Simulation summary

SiF$_3$-OSiH$_3$ cluster model of SiO$_2$ at the second transition state of silicon–oxygen bond scission by OH⁻ in aqueous medium, 1 further explicit water, etchant at 1 mol/L, associative path; at this point: Si-O breaks and H transfer
functional: B3LYP-D4/C-PCM
silicon–oxygen separation along the bond to the leaving group: 2.589 Å
imaginary frequency (absolute value): 180 cm-1

the second intermediate in the aqueous cleavage of the Si-O bond of SiF3-OAl(OH)3⁻ (a cluster model of a silicate of Al) by OH⁻, 3 further explicit waters, etchant at 1 mol/L, associative path; at this point: adduct
functional: B3LYP-D4/C-PCM
remark: continuum solvation is poor at so high a charge
silicon–oxygen separation along the bond to the leaving group: 1.616 Å

third transition state in the aqueous cleavage of the Si-O bond of Si(CH2Cl)(CH3)2-OSiH3 (a cluster model of a silylated oxide or low-k film) by water, 3 further explicit waters, in pure water, associative path; at this point: Si-O breaks and 2 H transfers
functional: B3LYP-D4/C-PCM
silicon–oxygen separation along the bond to the leaving group: 2.081 Å
imaginary frequency (absolute value): 737 cm-1

second intermediate along the pathway by which H$_3$PO$_4$ breaks the Si–O bond of Si(OH)$_3$-OSiH$_3$ (a cluster representing SiO$_2$) in water, 6 further explicit waters, etchant at 1 mol/L, associative path; at this point: adduct
functional: B3LYP-D4/C-PCM
remark: a structure keeps a stray imaginary mode
silicon–oxygen separation along the bond to the leaving group: 1.868 Å

second transition state in the aqueous cleavage of the Si-O bond of Si(OH)3-OTi(OH)3 (a cluster model of a silicate of Ti) by acid hydrolysis with H3O⁺, 3 further explicit waters, etchant at 1 mol/L, associative path; at this point: Si-O breaks
functional: B3LYP-D4/C-PCM
silicon–oxygen separation along the bond to the leaving group: 2.256 Å
imaginary frequency (absolute value): 172 cm-1

fifth transition state in the aqueous cleavage of the Si-O bond of SiF3-OAl(OH)3⁻ (a cluster model of a silicate of Al) by water, 3 further explicit waters, in pure water, associative path; at this point: H transfer
functional: B3LYP-D4/C-PCM
silicon–oxygen separation along the bond to the leaving group: 1.875 Å
imaginary frequency (absolute value): 588 cm-1

second transition state in the aqueous cleavage of the Si-O bond of Si(OH)2-O in the ring Si(OH)2O(SiH2O)3 (a cluster model of SiO2) by HF with H3PO4, 3 further explicit waters, etchant at 1 mol/L, its parts already together, associative path; at this point: Si-O breaks and H transfer
functional: B3LYP-D4/C-PCM
silicon–oxygen separation along the bond to the leaving group: 1.899 Å
imaginary frequency (absolute value): 610 cm-1

fourth transition state in the aqueous cleavage of the Si-O bond of SiF3-OSn(OH)3 (a cluster model of a silicate of Sn) by HF, 3 further explicit waters, etchant at 1 mol/L, associative path; at this point: Si-O breaks and H transfer
functional: B3LYP-D4/C-PCM
silicon–oxygen separation along the bond to the leaving group: 2.816 Å
imaginary frequency (absolute value): 65 cm-1

the gas-phase protolysis SiCl4 + CH3C(O)OH → SiCl3OC(CH3)(O) + HCl
functional: ωB97X-D3(BJ)
new Si–O bond length in the first product: 1.65 Å
MBO of the newly formed Si–O bond in product 1: 1.18
charge on Si in the first product from Hirshfeld population analysis: 0.41 e
H-Cl distance (new bond, second product): 1.28 Å
BO_Mayer(H–Cl) of the new bond in product 2: 0.99

transition state of the gas-phase ligand exchange Rh(hfac)(CO)2 + SiH2I2 → RhI(CO)2 + SiH2IOC(CF3)(CHC(CF3)(O)), singlet path; hfac: hexafluoroacetylacetonate
functional: ωB97X-D3(BJ)
forming Si–O bond length: 1.84 Å
Mayer bond order of the forming Si-O bond: 0.67

the intermediate in the aqueous cleavage of the Si-O bond of Si(C2H5)(CH3)2-OSiH3 (a cluster model of a silylated oxide or low-k film) by F⁻, 3 further explicit waters, etchant at 1 mol/L, associative path; at this point: adduct
functional: B3LYP-D4/C-PCM
silicon–oxygen separation along the bond to the leaving group: 1.862 Å
new Si–F bond length: 1.934 Å
angle of the new bond relative to the bond to the leaving group: 174 degrees

first intermediate in the aqueous cleavage of the Si-O bond of Si(OH)3-OB(OH)2 (a cluster model of borosilicate glass) by HF with HCl, 3 further explicit waters, etchant at 1 mol/L, its parts already together, associative path; at this point: adduct
functional: B3LYP-D4/C-PCM
silicon–oxygen separation along the bond to the leaving group: 1.716 Å
new Si–F bond length: 1.724 Å
angle of the new bond relative to the bond to the leaving group: 176 degrees

the first transition state in the aqueous cleavage of the Si-O bond of Si(NH2)2(OH)-OSiH3 (a cluster model of silicon oxynitride) by HO2⁻ (keeping its O-O bond), 3 further explicit waters, etchant at 1 mol/L, associative path; at this point: Si-O forms and H transfer
functional: B3LYP-D4/C-PCM
silicon–oxygen separation along the bond to the leaving group: 1.708 Å
imaginary frequency (absolute value): 98 cm-1
forming Si–O bond distance: 2.161 Å
forming bond–leaving group bond angle: 178 degrees

reactant complex of the gas-phase ligand exchange Ni(acac)2 + SiH2I2 → Ni(acac)I + SiH2IOC(CH3)(CHC(CH3)(O)), triplet; acac: acetylacetonate
functional: ωB97X-V
Si-O bond distance (bond that forms during the reaction): 2.92 Å
Si-O MBO (bond formed on reaction): 0.05

second transition state in the aqueous cleavage of the Si-O bond of SiF3-OHf(OH)3 (a cluster model of a silicate of Hf) by HF2⁻, 3 further explicit waters, etchant at 1 mol/L, associative path; at this point: Si-F forms and H transfer
functional: B3LYP-D4/C-PCM
silicon–oxygen separation along the bond to the leaving group: 1.644 Å
imaginary frequency (absolute value): 162 cm-1
forming Si–F bond distance: 2.513 Å
forming bond–leaving group bond angle: 80 degrees

fourth transition state in the aqueous cleavage of the Si-O bond of Si(NH2)2(OH)-OSiH3 (a cluster model of silicon oxynitride) by HF with H3PO4, 3 further explicit waters, etchant at 1 mol/L, its parts already together, associative path; at this point: H transfer
functional: B3LYP-D4/C-PCM
silicon–oxygen separation along the bond to the leaving group: 1.762 Å
imaginary frequency (absolute value): 603 cm-1

the first transition state in the aqueous cleavage of the Si-O bond of Si(OH)-O at a corner of the cube Si8O12, whose other corners bear H (a cluster model of SiO2) by HF with H3O⁺, 3 further explicit waters, etchant at 1 mol/L, its parts already together, associative path; at this point: Si-F forms and H transfer
functional: B3LYP-D4/C-PCM
silicon–oxygen separation along the bond to the leaving group: 1.628 Å
imaginary frequency (absolute value): 255 cm-1
forming Si–F bond distance: 2.148 Å
forming bond–leaving group bond angle: 81 degrees

the third transition state in the aqueous cleavage of the Si-O bond of Si(OH)3-OGe(OH)3 (a cluster model of SiGe's oxide) by HF with H3PO4, 3 further explicit waters, etchant at 1 mol/L, its parts already together, associative path; at this point: Si-O breaks
functional: B3LYP-D4/C-PCM
silicon–oxygen separation along the bond to the leaving group: 2.288 Å
imaginary frequency (absolute value): 133 cm-1

INT2 of the aqueous acid hydrolysis of the Si–O bond in the Si(OH)$_3$–OSiH$_3$ cluster (SiO$_2$ model) with H$_3$O⁺, 4 further explicit waters, etchant at 1 mol/L, associative path; at this point: adduct
functional: B3LYP-D4/C-PCM
silicon–oxygen separation along the bond to the leaving group: 1.844 Å

transition structure for the gas-phase addition of Si(OCH$_3$)$_3$(CH$_2$CH$_2$CH$_3$) to the NHSiH$_2$NHSiH$_2$ ring to form Si(OCH$_3$)$_2$(CH$_2$CH$_2$CH$_3$)(NHSiH$_2$NHSiH$_2$OCH$_3$), singlet path, step 2 of 2; second reactant: a molecular model of a silazane ring of two Si; surface modeled: silicon nitride
functional: ωB97X-D3(BJ)
Si-O bond distance (bond that forms during the reaction): 1.75 Å
Si-O MBO (bond formed on reaction): 0.77

second transition state in the aqueous cleavage of the Si-O bond of Si(NH2)3-OSiH3 (a cluster model of silicon oxynitride) by H2PO4⁻, 3 further explicit waters, etchant at 1 mol/L, associative path; at this point: H transfer
functional: B3LYP-D4/C-PCM
silicon–oxygen separation along the bond to the leaving group: 1.665 Å
imaginary frequency (absolute value): 965 cm-1

third transition state in the aqueous cleavage of the Si-O bond of Si(OH)$_2$F-OSi(OH)$_3$ (a cluster model of SiO$_2$) by acid hydrolysis with H$_3$O⁺, 6 further explicit waters, etchant at 1 mol/L, associative path; at this point: Si-O breaks
functional: B3LYP-D4/C-PCM
silicon–oxygen separation along the bond to the leaving group: 2.576 Å
imaginary frequency (absolute value): 72 cm-1

the second intermediate in the aqueous cleavage of the Si-O bond of Si(OH)3-OSi(OH)3 (a cluster model of SiO2) by HF, 6 further explicit waters, etchant at 1 mol/L, associative path; at this point: adduct
functional: B3LYP-D4/C-PCM
silicon–oxygen separation along the bond to the leaving group: 1.927 Å
new Si–F bond length: 1.691 Å
angle of the new bond relative to the bond to the leaving group: 176 degrees

product complex of the gas-phase ligand exchange Rh(hfac)(CO)2 + SiH2Cl2 → RhCl(CO)2 + SiH2ClOC(CF3)(CHC(CF3)(O)), singlet; hfac: hexafluoroacetylacetonate
functional: ωB97X-D3(BJ)
Si-O bond distance (bond that forms during the reaction): 1.81 Å
Si-O MBO (bond formed on reaction): 1.42

intermediate in the aqueous cleavage of the Si-O bond of Si(OH)3-OAs(OH)2 (a cluster model of arsenic-doped oxide) by H2PO4⁻, 3 further explicit waters, etchant at 1 mol/L, associative path; at this point: adduct
functional: B3LYP-D4/C-PCM
silicon–oxygen separation along the bond to the leaving group: 1.771 Å

first intermediate in the aqueous cleavage of the Si-O bond of SiF3-OAl(OH)2(H2O) (a cluster model of a silicate of Al) by F⁻, 3 further explicit waters, etchant at 1 mol/L, associative path; at this point: adduct
functional: B3LYP-D4/C-PCM
silicon–oxygen separation along the bond to the leaving group: 1.610 Å

first intermediate in the aqueous cleavage of the Si-O bond of SiF3-OSiH3 (a cluster model of SiO2) by NH2OH (by its O), 3 further explicit waters, etchant at 1 mol/L, associative path; at this point: adduct
functional: B3LYP-D4/C-PCM
silicon–oxygen separation along the bond to the leaving group: 1.628 Å

first transition state in the aqueous cleavage of the Si-O bond of SiF3-OHf(OH)3 (a cluster model of a silicate of Hf) by water (helped by H3PO4), 3 further explicit waters, etchant at 1 mol/L, associative path; at this point: Si-O forms and 2 H transfers
functional: B3LYP-D4/C-PCM
silicon–oxygen separation along the bond to the leaving group: 1.608 Å
imaginary frequency (absolute value): 630 cm-1
forming Si–O bond distance: 1.880 Å
forming bond–leaving group bond angle: 89 degrees

first transition state in the aqueous cleavage of the Si-O bond of SiF3-OZr(OH)3 (a cluster model of a silicate of Zr) by acid hydrolysis with H3O⁺, 3 further explicit waters, etchant at 1 mol/L, associative path; at this point: Si-O forms and H transfer
functional: B3LYP-D4/C-PCM
silicon–oxygen separation along the bond to the leaving group: 1.621 Å
imaginary frequency (absolute value): 729 cm-1
forming Si–O bond distance: 1.879 Å
forming bond–leaving group bond angle: 88 degrees

first transition state in the aqueous cleavage of the Si-O bond of Si(CH3)(OH)2-OSi(OH)3 (a cluster model of a low-k organosilicate) by water (helped by NH3), 3 further explicit waters, etchant at 1 mol/L, associative path; at this point: Si-O forms
functional: B3LYP-D4/C-PCM
silicon–oxygen separation along the bond to the leaving group: 1.649 Å
imaginary frequency (absolute value): 183 cm-1
forming Si–O bond distance: 2.308 Å
forming bond–leaving group bond angle: 81 degrees

Si(OH)$_2$F-OSi(OH)$_3$ cluster model of SiO$_2$ at the second transition state of silicon–oxygen bond scission by HF$_2$⁻ in aqueous medium, no further explicit waters, etchant at 1 mol/L, associative path; at this point: Si-O breaks and H transfer
functional: B3LYP-D4/C-PCM
silicon–oxygen separation along the bond to the leaving group: 2.209 Å
imaginary frequency (absolute value): 204 cm-1

the second transition state in the aqueous cleavage of the Si-O bond of Si(OSiH3)F2-OSiH3 (a cluster model of SiO2) by H3PO4, no further explicit waters, etchant at 1 mol/L, associative path; at this point: Si-O breaks and H transfer
functional: B3LYP-D4/C-PCM
silicon–oxygen separation along the bond to the leaving group: 1.834 Å
imaginary frequency (absolute value): 631 cm-1